DFT results

r2SCAN+rVV10 gives a single Mo adatom on W(110) with Sn in a quarter of its top layer (remark: the added element's arrangement is assumed) a shortest interatomic distance to W at the top of the lowest hopping barrier of 2.28 Å, a height above the topmost atom of the clean surface at the saddle point of the lowest-barrier hop of 1.50 Å, a Bader charge in the transition state (TS) of the easiest hop of 0.14 e and a magnitude of the adatom's Hirshfeld spin moment at the transition state of the lowest-barrier hop of 2.07 Bohr magnetons.